First-principles data

Calculations on the etch step CF4(g) → CF3 (on 1 O) + F (on 1 Ga and 1 Zn) (CF4 breaking its C-F bond) on bare amorphous InGaZnO4 (1.16 nm² cell) with RPBE//r2SCAN+rVV10 (remark: not checked against measurements; one patch of a glass that a learned potential made) yield a binding energy of the reactant to the surface (negative if bound) of 0.25 eV and a ΔE$_{rxn}$ from isolated reactants to product of -0.82 eV.
Calculations on the bimolecular gas-phase addition step H$_2$ + MoOF$_4$ → MoH(OH)F$_4$ with ωB97X-D3(BJ) yield a reaction entropy change ΔS at 298 K and a pressure of 1 bar of -105.7 J/(mol K) and a zero-point energy correction to the reaction enthalpy of 24.8 kJ/mol.
With transition-state theory on r2SCAN+rVV10, we obtain for the reaction [C6H5N]H* + Ru(EtCp)(dmpd) → [C6H5N]Ru(EtCp)* + Hdmpd (Ru(EtCp)(dmpd) = (2,4-dimethylpentadienyl)(ethylcyclopentadienyl)ruthenium) at a full inhibitor layer of aniline (bound by aniline → C6H6N* + ½ H2; 4.5 per nm²) on pristine (100) surface of TiN (10 Pa gas pressure, 1.78 nm² cell) (remark: not checked against measurements; from a constrained structure, not a true saddle; its electronic state is in doubt; the final products' energy is unknown; with estimated vibrations) a log10 of the net rate per site in s⁻¹ at 150 °C, for this reaction in the absence of competing ones of -80.1, a log10 of the net rate per site in s⁻¹ at 250 °C, for this reaction in the absence of competing ones of -65.1 and a log10 of the net rate per site in s⁻¹ at 350 °C, for this reaction in the absence of competing ones of -54.9.
With r2SCAN-D4//ωB97X-D3(BJ), we obtain for the product complex of the gas-phase reaction Hf(CH3)2Cp2 + SiH(OSiH3)3 → HfH(CH3)Cp2 + Si(CH3)(OSiH3)3 (singlet; second reactant: a molecular model of a hydride; surface modeled: silica) (remark: not checked against measurements) a ΔH_298 with respect to the isolated reactants of -56.6 kJ/mol.
With ωB97M-V//ωB97X-D3(BJ), we obtain for the gas-phase reaction Rh(CO)(NH$_3$)⁻ → Rh(CO)⁻ + NH$_3$ (remark: not checked against measurements; unsure, as CCSD(T) disagrees) a ΔE of dissociation at 0 K of 0.90 eV.
With r2SCAN, we obtain for interstitial Al in amorphous Y$_2$Si$_2$O$_7$ (charge state q = +1, lowest-energy site per supercell, averaged over supercells) (remark: this method missed its lab check; a learned potential made the glass) a distance between Al and the closest atom of 1.77 angstrom.
With one-shot HSE06 on r2SCAN+rVV10 orbitals and geometries, we obtain for a free-standing (100) slab of tetragonal (P42/nmc) HfO$_2$ with 12 cation layers (Miller indices referred to a 3.6 × 3.6 × 5.2 Å cell, clean surface) (remark: not checked against measurements) a total energy of the corresponding bulk phase relative to the bulk m-phase (P21/c) of 155.5 meV per cation.
Calculations on substitutional rhodium on an tungsten site in a-W$_{39}$Si$_{23}$N$_{38}$ (arithmetic mean over sites) with RPBE on r2SCAN geometries (remark: not checked against measurements; a learned potential made the glass; only 2 sites gave a value; sites were chosen for an easy hop of the host's atom) yield a binding energy with an adjacent tungsten vacancy, positive when binding is favorable of 0.13 eV and an activation energy offset from tungsten self-diffusion by vacancy hopping (migration energy difference minus vacancy binding energy) of -0.24 eV.
With HSE06-D3(BJ) on r2SCAN+rVV10 geometries, we obtain for antiparallel bilayer HfSe$_2$ halfway between the AbC AcB and AbC BaC stackings (biaxial strain of -4%, stacking sequence read from the bottom up, capital letters denote anions) (remark: not checked against measurements; sensitive to the layer spacing, which this method didn't relax) an energy referenced to the AbC AcB stacking order of 21.31 meV per unit cell.
Calculations on Te on Ta's site at the top of the slip by 1/2[1-11] on (110) in Ta [Im-3m] with RPBE on r2SCAN geometries (remark: not checked against measurements) yield a segregation energy at the site closest to the fault plane (negative = bound) of -0.332 eV.
Calculations on monoclinic (P21/c) ZrO2 with Sr on 3.12% of the cation sites and compensating vacancies on 1.56% of the O sites (clamped to the polar phase's (111) plane at +1% biaxial strain, in its own lowest orientation, one quasi-random Zr31SrO63 cell) with HSE06 on r2SCAN+rVV10 geometries (remark: not checked against measurements) yield a top of the occupied states relative to that of the polar orthorhombic Pca2_1 film, anion-aligned of -0.11 eV and a conduction-band offset relative to the polar Pca21 film (anion-aligned) of -0.05 eV.
Calculations on the O-site F dopant in a-In$_2$O$_3$ (replacing O that was bonded to In at 2.10, 2.18, 2.21 and 2.22 Å, Fermi energy at the conduction band edge, with respect to ½F$_2$ and ½O$_2$) with HSE06 (remark: a learned potential made the glass; not checked against measurements; one site in one model) yield an E$_{form}$, charge state +1 of -1.35 eV.
Calculations on SiH$_3$SiH$_2$ on Si-terminated CoSi$_2$(111) with 3.6 preadsorbed CO per nm² (slab area 1.12 × 10⁻¹⁴ cm² per cell) with rev-vdW-DF2 (remark: this method missed its lab check on clean surfaces; a bond is so stretched that an adsorbate may be little more than its pieces) yield a ΔΔE_ads vs. clean surface (positive = weaker binding) of 0.65 eV.
With r2SCAN, we obtain for an O atom (bonded to 3 In and 1 Ga; 3.85 Å from the defect) at an O vacancy holding two H (charge +2; as one H on metal and a hydroxyl; the missing O was bonded to 4 In; nearest metals In at 2.1 Å, In at 2.2 Å, In at 2.3 Å, In at 2.6 Å and In at 3.6 Å) in a-InGaO (In:Ga = 2:1) (remark: such values missed their lab check; a learned potential made the glass) a C_Q(¹⁷O) of -1.85 MHz and an EFG asymmetry parameter η of 0.73.
With PBE0-D3(BJ) on r2SCAN+rVV10 geometries, we obtain for one H2O molecule in amorphous hydrogenated carbon (a-C:H) containing 36 at.% hydrogen (C$_{96}$H$_{54}$ model) (passing through one cell's bottleneck, a ring of 21 C, centre 1.31 Å from the closest atom of the undisturbed matrix, closest approach of H to C 1.73 Å) (remark: not checked against measurements; the glass is a bond-switching model; for the intact gas, which may also react with the glass) a bottleneck energy of the easiest permeation path through the glass, relative to the permeant in vacuum of 0.85 eV and a bottleneck energy of the easiest diffusion path through the glass, relative to the most stable site of 1.32 eV.
With r2SCAN+rVV10, we obtain for a free-standing (111) film of 5 cation layers cut from polar orthorhombic (Pca21) Hf0.5Zr0.5O2 (polar axis c, Hf and Zr in alternate planes, with 1 × (O replaced by N on the positive face and O replaced by F on the negative face) per 45 Å² cell) (remark: not checked against measurements) a mean QTAIM charge of the cations in cation plane 1 from the surface at the positive end of the polarization of 2.62 e, a mean QTAIM charge of the cations in cation plane 2 from the surface at the positive end of the polarization of 2.64 e, a mean QTAIM charge of the cations in cation plane 3 from the surface at the positive end of the polarization of 2.67 e, a mean QTAIM charge of the cations in cation plane 4 from the surface at the positive end of the polarization of 2.68 e and a mean QTAIM charge of the cations in cation plane 5 from the surface at the positive end of the polarization of 2.66 e.
Calculations on the gas-phase reaction Ga(OMe)3 → GaH(OMe)2 + HCHO with transition-state theory on PBE0-D3(BJ) (remark: not checked against measurements) yield a log10 k$_{uni}$ (s⁻¹) in the high-pressure limit at 200 °C of -5.5, a log10 k$_{uni}$ (s⁻¹) in the high-pressure limit at 300 °C of -2.2 and a log10 k$_{uni}$ (s⁻¹) in the high-pressure limit at 400 °C of 0.2.
With r2SCAN, we obtain for a Ga atom (neighbours O at 1.82, 1.85 and 1.86 Å; nearest metal Zn at 2.97 Å; 2.07 Å from the defect) with the most spin in its sphere at an O vacancy holding two H (charge +1; as one H on metal and a hydroxyl; the missing O was bonded to 2 Ga and 2 Zn; nearest metals Zn at 1.7 Å, Ga at 1.9 Å, Ga at 2.3 Å, Zn at 2.5 Å and Ga at 3.4 Å) in amorphous phase of In-Ga-Zn-O with 1:3:2 cation stoichiometry (remark: not checked against measurements; a learned potential made the glass; it may ionize in a larger cell; this method's Ga and In couplings were 30 to 70% too small in two measured radicals; the isotropic part lacks core polarization; this form is never the stable one in HSE06) an isotropic hyperfine parameter for ⁶⁹Ga of 1250 MHz, a ⁶⁹Ga principal hyperfine coupling (smallest in magnitude) of 1196 MHz, a principal ⁶⁹Ga HFCC (middle in magnitude) of 1197 MHz and a principal value of A(⁶⁹Ga) with the largest magnitude of 1359 MHz.
With PBEsol, we obtain for a 6-atom Ni cluster on θ-TaN(0001), with a full layer of NH in the places of the next N (lowest heaped or upright form) (remark: the program warned about an electronic state; an idealized termination) a minimum Ni-Ni interatomic distance in the cluster of 2.23 angstrom, a nearest-neighbor distance to a surface N atom of 1.92 angstrom, a Bader charge transfer from the cluster to the support (positive when the cluster loses electrons) of 0.78 e, a Hirshfeld-partitioned net spin moment on the supported cluster of 4.2 Bohr magnetons and an E$_{adh}$ (vs. isolated cluster at its as-adsorbed geometry, positive if bound) of 3.84 eV.
Calculations on the reaction RhCp(CO)2* → Rh(CO)2* + (Cp)* on Rh(111) precovered with 5.7 NH per nm² (1.57 nm² cell) with harmonic transition-state theory on RPBE//rev-vdW-DF2 (remark: the barrier may be too high, as the path starts above the reactants' lowest state; DFT didn't follow the whole path; may be too fast, as any rise to the separated fragments isn't counted) yield a log10 of the forward rate coefficient in s⁻¹ at 200 °C of 0.7, a log10 of the forward rate coefficient in s⁻¹ at 300 °C of 2.8, a log10 of the forward rate coefficient in s⁻¹ at 400 °C of 4.3 and a log10 γ (reaction probability per gas-phase collision with the surface, no blocking by the layer, 300 °C) of -11.7.
Calculations on CH$_3$CCHCCH$_2$* -> CH$_2$CCHCCH$_2$* + H* on PtSi(011) with Si termination, in the b < a < c setting with harmonic transition-state theory on rev-vdW-DF2 (remark: this method missed its lab check on barriers) yield a log10 of the forward rate coefficient in s⁻¹ at 200 °C of -3.1, a log10 of the forward rate coefficient in s⁻¹ at 300 °C of -0.3, a log10 of the forward rate coefficient in s⁻¹ at 400 °C of 1.6 and a log10 of the reverse rate coefficient in s⁻¹ per surface site at 300 °C, for unit coverages of the reacting species of 4.2.
Calculations on gaseous La(SMe)3 (name: tris(methanethiolato)lanthanum) with binary-encounter-Bethe (BEB) theory on Hartree-Fock orbitals with an ωB97M-V threshold (remark: not checked against measurements; Hartree-Fock's electronic state may differ from DFT's) yield a k$_{ion}$ (Maxwellian electrons, k$_{BT}$ = 2 eV) of 1.3e-15 m³/s, a k$_{ion}$ (Maxwellian electrons, k$_{BT}$ = 3 eV) of 8.8e-15 m³/s, a k$_{ion}$ (Maxwellian electrons, k$_{BT}$ = 5 eV) of 4.7e-14 m³/s and a k$_{ion}$ (Maxwellian electrons, k$_{BT}$ = 10 eV) of 2.1e-13 m³/s.
With r2SCAN+rVV10, we obtain for one NH3 molecule in amorphous SiBCN with 8% H (modelled as Si28B24N54C8H10) (at one cell's bottleneck, centred 1.35 Å from the nearest atom of the undisturbed glass, closest contact N to H 1.63 Å, at the transition state) (remark: the glass is a bond-switching model; for the intact gas, which may also react with the glass; the gas only turns or shifts at the saddle; the barrier is only a lower bound for its path; a lower path may be missing) a q$_{Bader}$(molecule) of 0.04 e, a maximum bond length in the molecule of 1.017 angstrom, a max. atomic displ. (host atoms) of 0.38 angstrom and a host strain energy of 0.51 eV.
With HSE06, we obtain for Mg$_{\mathrm{Ga}}$ in wurtzite gallium(III) nitride [P6$_3$mc] (charge 0, spin 1/2, about C1 symmetry, nucleus: Mg with 4 N at 2.03 to 2.05 Å, part of the defect, 2.05 Å from the atom with the most spin) (remark: may not be the lowest state of this charge; the cell is far too small for this state; the isotropic part lacks core polarization) a ²⁵Mg A-tensor eigenvalue closest to zero of 1.90 MHz, a magnesium-25 hyperfine interaction along the principal axis of second-strongest coupling of 2.44 MHz and a largest-magnitude principal value of the ²⁵Mg hyperfine tensor of 2.46 MHz.